First-principles data

## HfZrS3Te [P-3m1, #164]
rev-vdW-DF2 results
electronic density of states near the Fermi level (within about 0.4 eV): 0.286 states/eV per atom

## La6Ge3I5 [P-1, #2], neutral V_La defect (next to 4 Ge and 2 I), calculated in a cell of 28 atoms
HISS results
electronic density of states near the Fermi level (within about 0.4 eV): 0.223 states/eV per atom

## V3C2 [R-3c, #167]
rVV10 results
electronic density of states near the Fermi level (within about 0.4 eV): 0.585 states/eV per atom

## ZrCuGe [I4/mmm, #139]
SCAN+rVV10 results
electronic density of states near the Fermi level (within about 0.4 eV): 0.338 states/eV per atom

## TiW7 [Im-3m]
r2SCAN results
electronic density of states near the Fermi level (within about 0.4 eV): 0.431 states/eV per atom

## Pd5Sn [R32, #155]
HISS results
electronic density of states near the Fermi level (within about 0.4 eV): 0.369 states/eV per atom

## La2Zn2AlIn [Cm, #8]
r2SCAN+D3(BJ) results
electronic density of states near the Fermi level (within about 0.4 eV): 0.535 states/eV per atom
alloy formation enthalpy from the C2/m parent compounds LaZnAl and LaZnIn: 5.742 meV per atom

## Ta3WSe8, two-dimensional crystal
PBEsol results
electronic density of states near the Fermi level (within about 0.4 eV): 0.479 states/eV per atom

## titanium(II) sulfide [P-6m2, #187], C_S defect, 1 out of 27
HSE06 results
electronic density of states near the Fermi level (within about 0.4 eV): 0.202 states/eV per atom

## Sn4Ge11Si [P3m1, #156], Bi_Sn defect (site 3 of 4), 1 out of 12
LDA results
electronic density of states near the Fermi level (within about 0.4 eV): 0.202 states/eV per atom

## LaNi6Cu6 [C2/m, #12], Co_Ni defect (12-fold site), 1 out of 12
TM results
electronic density of states near the Fermi level (within about 0.4 eV): 0.821 states/eV per atom
spin polarisation near the Fermi level: -12.56 %
max. atomic spin moment m_s: 1.591 μB

## Al2PAs [C2/m, #12], Si_P defect, 1 out of 12
LDA results
electronic density of states near the Fermi level (within about 0.4 eV): 0.255 states/eV per atom

## TiVCSi [Pmm2, #25], neutral C_i defect, calculated in a cell of 32 atoms
vdW-DF2 results
remark: doubtful: the average over energy may be far from the value at the Fermi level itself, and can even change the other way
electronic density of states near the Fermi level (within about 0.4 eV): 0.602 states/eV per atom

## Hf5Se6Te4 [Cm, #8]
LDA results
electronic density of states near the Fermi level (within about 0.4 eV): 0.188 states/eV per atom

## Au5InGe [P4/mmm, #123]
HISS results
electronic density of states near the Fermi level (within about 0.4 eV): 0.249 states/eV per atom

## HfZr2N3 [P21/m, #11]
rMS-RPBEl results
electronic density of states near the Fermi level (within about 0.4 eV): 0.311 states/eV per atom

## Co3Ga3Ge [R-3m, #166]
HSE06 results
electronic density of states near the Fermi level (within about 0.4 eV): 0.265 states/eV per atom
spin polarisation near the Fermi level: 16.55 %
max. atomic spin moment m_s: 0.797 μB

## TiAl2 [P63/mmc, #194]
rev-vdW-DF2 results
electronic density of states near the Fermi level (within about 0.4 eV): 0.508 states/eV per atom

## Pt8PdCu2 [P-1, #2], neutral V_Cu defect, calculated in a cell of 33 atoms
r2SCAN results
electronic density of states near the Fermi level (within about 0.4 eV): 1.135 states/eV per atom

## TaCu3Zn2 [P4/mmm, #123], neutral V_Ta defect, calculated in a cell of 24 atoms
SG4 results
electronic density of states near the Fermi level (within about 0.4 eV): 0.460 states/eV per atom

## SrCa2LaRu [P4/mmm, #123]
PBEsol results
electronic density of states near the Fermi level (within about 0.4 eV): 0.890 states/eV per atom

## Ba2Mg3Si4 [C2/m, #12], Al_Mg defect (site 2 of 3), dopant: Al, 16.7%
PBEsol results
electronic density of states near the Fermi level (within about 0.4 eV): 0.319 states/eV per atom

## D019 MoCo3 [P63/mmc, #194]
LDA results
electronic density of states near the Fermi level (within about 0.4 eV): 0.958 states/eV per atom
max. atomic spin moment m_s: 0.002 μB

## TiAu2 [I4/mmm, #139], Ge_Ti defect, 1 out of 9
PBEsol results
electronic density of states near the Fermi level (within about 0.4 eV): 0.653 states/eV per atom
spin polarisation near the Fermi level: 13.13 %
net spin magnetisation per cell: 1.693 μB
max. atomic spin moment m_s: 0.209 μB